DFT results

Within DFT-HSE06, Cs₄MnFe₃O₈ in P4̄, #81 is found to have a mass per unit volume of 5.00 g/cm3 and an E_hull (compound itself excluded from the hull) of 44 meV per atom.
Within DFT-r2SCAN, FeCuC in P1̄, #2 is found to have a mass per unit volume of 6.53 g/cm3, an E_hull (compound itself excluded from the hull) of 65 meV per atom, a cohesive energy of the solid of 5.33 eV per atom and a N(E_F) of 0.36 per eV per atom.
BaLa₂SnTe₂ in Cmcm, #63 was studied in DFT-r2SCAN, where its mass per unit volume equals 5.98 g/cm3, its E_hull (compound itself excluded from the hull) equals 70 meV per atom, its cohesive energy of the solid equals 4.54 eV per atom and its N(E_F) equals 0.34 per eV per atom.
Y2CuO4 in I4/mmm was studied in r2SCAN+U, where its mass per unit volume equals 5.88 g/cm3 and its E_hull (compound itself excluded from the hull) equals 37 meV per atom.
Co3Ni in Fm-3m was studied in DFT-r2SCAN, where its mass per unit volume equals 8.98 g/cm3, its E_hull (compound itself excluded from the hull) equals 66 meV per atom, its cohesive energy of the solid equals 4.66 eV per atom and its N(E_F) equals 0.81 per eV per atom.
Hg₂MnF₆ in P1̄, #2 was studied in r2SCAN+U+rVV10, where its mass per unit volume equals 7.35 g/cm3 and its E_hull (compound itself excluded from the hull) equals 48 meV per atom.
Within r2SCANh, Nb7O8 in Cmmm is found to have a mass per unit volume of 6.98 g/cm3 and an E_hull (compound itself excluded from the hull) of 5 meV per atom.
Ga₃SbAs₂ in C2, #5 was studied in r2SCAN+rVV10, where its mass per unit volume equals 5.47 g/cm3, its E_hull (compound itself excluded from the hull) equals 18 meV per atom and its cohesive energy of the solid equals 3.35 eV per atom.
NiVF₄ in Pmna, #53 was studied in r2SCAN+U, where its mass per unit volume equals 3.46 g/cm3 and its E_hull (compound itself excluded from the hull) equals 372 meV per atom.
Cu₂HfO₃ in C2, #5 was studied in DFT-r2SCAN, where its mass per unit volume equals 8.13 g/cm3, its E_hull (compound itself excluded from the hull) equals 79 meV per atom and its cohesive energy of the solid equals 5.86 eV per atom.
Within r2SCAN+rVV10, Re(NH₃)₂O(OH)₂·2H₂O in C2, #5 is found to have a mass per unit volume of 3.52 g/cm3, an E_hull (compound itself excluded from the hull) of 37 meV per atom and a cohesive energy of the solid of 3.84 eV per atom.
V₃PdSb₃ in C2/m, #12 was studied in r2SCAN+rVV10, where its mass per unit volume equals 7.76 g/cm3, its E_hull (compound itself excluded from the hull) equals 63 meV per atom, its cohesive energy of the solid equals 4.21 eV per atom and its N(E_F) equals 0.43 per eV per atom.
Within DFT-r2SCAN, Li₂AuSiO₄ in C2/c, #15 is found to have a mass per unit volume of 5.59 g/cm3, an E_hull (compound itself excluded from the hull) of 99 meV per atom and a cohesive energy of the solid of 4.81 eV per atom.
Within DFT-r2SCAN, Cs₂PtGe₃ in P6̄2m, #189 is found to have a mass per unit volume of 5.60 g/cm3, an E_hull (compound itself excluded from the hull) of 73 meV per atom and a cohesive energy of the solid of 3.41 eV per atom.
Within r2SCAN+rVV10, WSbO5 in P21 is found to have a mass per unit volume of 7.34 g/cm3, an E_hull (compound itself excluded from the hull) of 19 meV per atom and a cohesive energy of the solid of 5.62 eV per atom.
Within DFT-r2SCAN, Ru₂IrO₅ in Pmn2₁, #31 is found to have a mass per unit volume of 9.33 g/cm3, an E_hull (compound itself excluded from the hull) of 303 meV per atom, a cohesive energy of the solid of 5.02 eV per atom and a N(E_F) of 0.54 per eV per atom.
Within DFT-r2SCAN, Sr9La6Al6Tc4O35 in Immm is found to have a mass per unit volume of 6.05 g/cm3, an E_hull (compound itself excluded from the hull) of 16 meV per atom and a cohesive energy of the solid of 6.21 eV per atom.
SrSn₂ in R3̄m, #166 was studied in r2SCAN+rVV10, where its mass per unit volume equals 5.29 g/cm3, its E_hull (compound itself excluded from the hull) equals 6 meV per atom, its cohesive energy of the solid equals 3.58 eV per atom and its N(E_F) equals 0.14 per eV per atom.
Ga5C in P2/m was studied in DFT-r2SCAN, where its mass per unit volume equals 5.30 g/cm3, its E_hull (compound itself excluded from the hull) equals 66 meV per atom, its cohesive energy of the solid equals 3.57 eV per atom and its N(E_F) equals 0.24 per eV per atom.
Within DFT-r2SCAN, Ti₄CoIr in Pmn2₁, #31 is found to have a mass per unit volume of 7.83 g/cm3, an E_hull (compound itself excluded from the hull) of 86 meV per atom, a cohesive energy of the solid of 5.56 eV per atom and a N(E_F) of 0.72 per eV per atom.
Ti₅C₂S in Cmcm, #63 was studied in DFT-r2SCAN, where its mass per unit volume equals 4.71 g/cm3, its E_hull (compound itself excluded from the hull) equals 2 meV per atom, its cohesive energy of the solid equals 6.22 eV per atom and its N(E_F) equals 0.49 per eV per atom.
Within DFT-r2SCAN, Mg₂Al₄ZrTiN₈ in P1, #1 is found to have a mass per unit volume of 3.62 g/cm3, an E_hull (compound itself excluded from the hull) of 92 meV per atom and a cohesive energy of the solid of 5.67 eV per atom.
CrNb₄Se₈ in P6₃/mmc, #194 was studied in r2SCAN+rVV10, where its mass per unit volume equals 6.66 g/cm3, its E_hull (compound itself excluded from the hull) equals -20 meV per atom, its cohesive energy of the solid equals 5.09 eV per atom and its N(E_F) equals 0.31 per eV per atom.
Rh2O3(II)-type Ga₂O₃ was studied in DFT-r2SCAN, where its mass per unit volume equals 6.63 g/cm3, its E_hull (compound itself excluded from the hull) equals 77 meV per atom and its cohesive energy of the solid equals 4.85 eV per atom. Experiment gives Ga2O3 (corundum, R-3c) a density of 6.44 g/cm³ (calculated from unit cell). Experiment gives Ga2O3 (β, monoclinic, C2/m) a cohesive energy of 4.9031 eV per atom (0 K).
SrLaMo in I4/mmm, #139 was studied in DFT-r2SCAN, where its mass per unit volume equals 4.88 g/cm3, its E_hull (compound itself excluded from the hull) equals 100 meV per atom, its cohesive energy of the solid equals 3.69 eV per atom and its N(E_F) equals 0.84 per eV per atom.
Within r2SCAN+U, CuMgV₂O₆ in Pca2₁, #29 is found to have a mass per unit volume of 4.18 g/cm3 and an E_hull (compound itself excluded from the hull) of 42 meV per atom.
Within DFT-r2SCAN, ScTi₇Fe₈ in Pm3̄m, #221 is found to have a mass per unit volume of 6.64 g/cm3, an E_hull (compound itself excluded from the hull) of 41 meV per atom, a cohesive energy of the solid of 4.81 eV per atom and a N(E_F) of 0.20 per eV per atom.
Mn₂PdAu in I4/mmm, #139 was studied in DFT-r2SCAN, where its mass per unit volume equals 11.00 g/cm3, its E_hull (compound itself excluded from the hull) equals 18 meV per atom, its cohesive energy of the solid equals 3.92 eV per atom and its N(E_F) equals 0.30 per eV per atom.
Within r2SCAN+U, Mn7HfO12 in Pa-3 is found to have a mass per unit volume of 5.62 g/cm3, an E_hull (compound itself excluded from the hull) of 46 meV per atom and a N(E_F) of 0.14 per eV per atom.
Within DFT-r2SCAN, LiMg₂CoFeS₅ in C2, #5 is found to have a mass per unit volume of 2.67 g/cm3, an E_hull (compound itself excluded from the hull) of 54 meV per atom and a cohesive energy of the solid of 4.02 eV per atom.
La₂Yb₂Te₅ in P2₁/m, #11 was studied in r2SCAN+rVV10, where its mass per unit volume equals 6.96 g/cm3, its E_hull (compound itself excluded from the hull) equals 43 meV per atom, its cohesive energy of the solid equals 4.65 eV per atom and its N(E_F) equals 0.67 per eV per atom.
Within r2SCAN+rVV10, NaBa₂BiO in P4/mmm, #123 is found to have a mass per unit volume of 6.01 g/cm3, an E_hull (compound itself excluded from the hull) of 13 meV per atom and a cohesive energy of the solid of 3.90 eV per atom.